Simulation summary

Crystal	Space group	Case	Method	Remark	Result
BaRuPb$_{2}$O$_{6}$	R-3	-	HSE06 hybrid DFT	-	min. optical phonon freq. at Γ (imag. as negative) -517.8 cm-1
GaAl4N5	I-4	-	DFT (PBEsol)	without LO-TO splitting	top zone-centre optical mode 721 cm-1
CoNiGeSi$_{3}$	R3m	under uniaxial strain of -0.8% in the [0001] direction	r2SCAN meta-GGA	-	density of states within about 0.2 eV of the Fermi energy 0.187 states/eV per atom; E(ε) − E(0) 0.632 meV/atom; applied uniaxial stress (σ > 0 for tension) -1.908 GPa
TaPt2S3Se3	P3m1	-2.4% uniaxial strain along [1-100], other dimensions held	HSE06+D3(BJ)	-	calculated band gap 0.00 eV